Simulation summary

VMoCr₂ (space group Fm-3m) was studied in r2SCAN meta-GGA, where its unscreened Drude plasma frequency ħω_p equals 5.70 eV, its energy of the lowest plasmon mode equals 10.79 eV, its absorptance averaged over the solar spectrum in the opaque limit equals 40 %, its visible transmittance T<sub>vis</sub> at a film thickness of 10 nm equals 10 % and its absorptive part ε<sub>2</sub> of the interband dielectric function averaged from 800 to 2500 nm equals 24.